Computed values

C_O in rutile tin(IV) oxide (charge -1, spin 1/2, about C2v symmetry, nucleus: Sn with 6 O at 2.03 to 2.07 Å, 4.85 Å from the atom with the most spin, mean of 4 alike) was studied in DFT-HSE06 (remark: rough, as it's sensitive to the k-mesh; the isotropic part lacks core polarization), where its a_iso(¹¹⁹Sn) equals -24.1 MHz and its ¹¹⁹Sn dipolar hyperfine coupling T (A∥ = a_iso + 2T) equals -1.57 MHz.